hexafluoroacetylacetone (enol) adsorbed on amorphous SiO2 with 4.1 Si-CH3 per nm², coverage 0.69 per nm², intact by ωB97M-V//r²SCAN+rVV10 (remark: not checked against measurements; one small patch, and a learned potential made the glass; at best metastable, as a reacted form is lower in r2SCAN+rVV10) → binding energy to the surface (negative if bound) -0.78 eV
2H-WS2 (P63/mmc) with Ta on 3.12% of the W sites (5.7×10²⁰ cm⁻³), bulk layered crystal, periodic array of neutral dopants, at the undoped r2SCAN+rVV10 lattice, no spin-orbit coupling by HSE06 on r²SCAN+rVV10 geometries (remark: this method missed its lab check) → calculated doping-induced band gap change between the host-like band edges -0.088 eV
Ti_Hf in an amorphous-HfO2 stack with TiN(001) electrodes on both sides, 2.1 Å from the electrode's outer plane at interface 1, at a site bonded to 1 N + 5 O, 8.6×10¹³ per cm² by r2SCAN (remark: one site in one model) → number of electrons transferred from the defect to the electrode (Bader) -0.35, d(Ti–O), shortest bond of the Ti atom 1.88 Å, atoms-in-molecules (AIM) net charge on the titanium atom 2.07 e
cubic IrAl [Pm-3m], fluorine hopping between interstitial positions by r2SCAN (remark: not checked against measurements; the real crystal is probably full of vacancies, unlike this ideal one) → migration energy for three-dimensional diffusion excluding zero-point energy 0.47 eV, Em (3D diffusion, with ZPE) 0.46 eV
BOC(CH3)(CHC(CH3)(O))_ad → acac_ad + B_ad on iridium (211), acac: acetylacetonate by rev-vdW-DF2 (remark: this method missed its lab check) → activation energy from the adsorbed reactant 1.14 eV
cubic aluminum arsenide [F-43m], in tension along [111], other stresses relaxed by r2SCAN → transverse strain along [1-10] at 1% tensile strain -0.2 %, transverse strain along [1-10] at 2.5% tensile strain -0.5 %, transverse strain along [1-10] at 5% tensile strain -0.9 %, transverse strain along [1-10] at 7.5% tensile strain -1.2 %, transverse strain along [1-10] at 10% tensile strain -1.4 %, transverse strain along [1-10] at 12.5% tensile strain -1.6 %
clean monoclinic HfO2(-111), ordered monolayer of the thiol C11H24OS (R-SH → RS* + H*, R = 11-hydroxyundecyl, H* on a surface anion), 4.58 molecules per nm², 2 per cell by rev-vdW-DF2 (remark: this kind of calculation missed its lab check; protons moved, so the layer isn't quite the equation's product) → coating thickness t (highest atom of the surface before coating to highest atom of the monolayer, H ignored) 13.1 Å
4H-silicon carbide [P63mc], zinc at the silicon position (Zn_Si), 4H polytype, hexagonal (h) Si site, charge -2, no free-carrier scattering, 1e20 defects/cm³ by r²SCAN + T-matrix and Boltzmann transport (remark: this method missed its lab check on dopants that give free carriers; the defect's scattering is probably a little low) → mean phonon relaxation rate due to defect scattering at 2 THz 0.23 ns⁻¹, mean phonon relaxation rate due to defect scattering at 3 THz 1.9 ns⁻¹, mean phonon relaxation rate due to defect scattering at 4 THz 16 ns⁻¹, mean phonon relaxation rate due to defect scattering at 6 THz 270 ns⁻¹, mean phonon relaxation rate due to defect scattering at 8 THz 71 ns⁻¹, mean phonon relaxation rate due to defect scattering at 12 THz 89 ns⁻¹
gas-phase dissociation Ta(NMe2) → Ta + NMe2 by PBE0-D3(BJ)//ωB97X-D3(BJ) (remark: not checked against measurements; an atom's spin-orbit lowering may be too small) → bond dissociation energy at 0 K 3.57 eV
a-Ga-Zn-O (cation ratio Ga:Zn = 1:5), Ga atom (neighbours O at 1.82, 1.82 and 1.83 Å; nearest metal Ga at 2.90 Å; 1.79 Å from the defect) at an O vacancy (charge +1; the missing O was bonded to 2 Ga and 1 Zn; nearest metals Ga at 1.8 Å, Ga at 2.0 Å, Zn at 2.6 Å, Zn at 3.0 Å and Zn at 3.4 Å) by r2SCAN (remark: a learned potential made the glass; this form is never the stable one in HSE06) → s contribution to the local spin moment in the PAW sphere 0.030 electrons, p-projected spin density integrated over the atomic PAW sphere 0.061 electrons, on-site d spin population (PAW sphere) 0.016 electrons
amorphous InGaZnO4 with a low mass density of 4.75 g cm⁻³, Ga atom (bonded to 4 O; 3.04 Å from the defect) at interstitial H (charge -1; as a hydroxyl; nearest metals In at 2.6 Å, Zn at 2.7 Å, In at 2.7 Å, Ga at 3.0 Å and Ga at 3.1 Å) by r2SCAN (remark: not checked against measurements; a learned potential made the glass; metals trap two of the electrons, and in HSE06 such forms are almost never as stable as charge +1; without the cell's charged background, about 0.2 eV higher per unit of positive charge; with the core hole its sign may differ) → initial-state Ga 1s core-level binding energy shift relative to the Ga average in the defect-free film -0.17 eV, initial-state gallium 1s core-electron binding energy minus that of the same atom without the defect -0.17 eV
a-In-Zn-O (cation ratio In:Zn = 1:5), Zn atom (with a share of the trapped electrons; neighbours O at 2.01, 2.02 and 2.11 Å; nearest metal Zn at 2.54 Å; 2.5 Å from the defect) at an O vacancy holding one H (charge -1; as H on metal; the missing O was bonded to 1 In and 3 Zn; nearest metals Zn at 1.8 Å, Zn at 2.2 Å, In at 2.3 Å, Zn at 2.5 Å and Zn at 3.1 Å) by HSE06 on r²SCAN geometries (remark: such values missed their lab check; a learned potential made the glass; it may ionize in a larger cell; metals trap two of the electrons, and in HSE06 such forms are almost never as stable as charge +1) → QCC C_Q for Zn-67 15.3 MHz, quadrupolar asymmetry parameter ηQ 0.65